{"compound": "hexagonal MoReSe4", "space_group": "P-6m2", "method": "rev-vdW-DF2", "net magnetization [μB/atom]": 0.06}
{"compound": "HfSTe", "system": "sheet, +0.5% biaxial strain in its plane", "method": "DFT (PBEsol)", "lowest Γ-point phonon frequency excluding acoustic modes (imaginary reported as negative) [cm^-1]": 90.12}
{"compound": "hexagonal Pd3Co5", "space_group": "P-6m2", "method": "PW91", "remark": "doubtful: it includes the strain energy of another functional's geometry", "ΔE_f [eV atom⁻¹]": 0.08}
{"compound": "Li2BiNbO6", "space_group": "R-3", "method": "LAK", "remark": "doubtful: it includes the strain energy of another functional's geometry", "ΔE_f [eV atom⁻¹]": -2.03}
{"compound": "cubic Si5C3", "space_group": "P-43m", "method": "DFT (LDA)", "modulus of rigidity (Hill average) [GPa]": 127.6, "modulus of elasticity (Hill average) [GPa]": 307.0, "elastic modulus C11 [GPa]": 298.7, "elastic modulus C12 [GPa]": 108.8, "elastic modulus C44 [GPa]": 155.6}
{"compound": "monoclinic SnHf2Pb3O9", "space_group": "Pm", "method": "hybrid DFT (HSE06)", "theoretical minimum direct energy gap [eV]": 4.023}
{"compound": "trigonal Zr2Hf3S10", "space_group": "P-3m1", "method": "PBE+D3(BJ)", "lattice parameter along the a axis [angstrom]": 3.616, "unit-cell parameter c [angstrom]": 28.69, "density ρ [g cm⁻³]": 5.309, "avg. NN distance r_NN [angstrom]": 2.547, "shortest S nearest-neighbour distance [angstrom]": 2.544, "longest S bond length in the first coordination shell [angstrom]": 2.551}
{"compound": "KInHf2O6", "space_group": "P4/mmm", "method": "SCAN", "theoretical minimum direct energy gap [eV]": 0.786}
{"compound": "hexagonal CoMn3LuC", "space_group": "P6/mmm", "method": "DFT (PBE)", "net magnetization [μB/atom]": 1.17}
{"compound": "ScInN2", "space_group": "P3m1", "method": "DFT (PBEsol)", "m_h* (harmonic average over directions) [m0]": 0.408, "modulus of rigidity (Hill average) [GPa]": 117.3, "modulus of elasticity (Hill average) [GPa]": 293.4, "elastic modulus C11 [GPa]": 383.7, "elastic modulus C12 [GPa]": 112.9, "elastic modulus C13 [GPa]": 100.8}
{"compound": "tetragonal HgMgCl4", "space_group": "P-4m2", "method": "GW (G0W0@LDA)", "theoretical minimum direct energy gap [eV]": 4.169}
{"compound": "monoclinic CdCaBr4", "space_group": "P2/m", "system": "-1.5% uniaxial strain along [001]", "method": "PBE+D3(BJ)", "V/N [A^3/atom]": 30.2}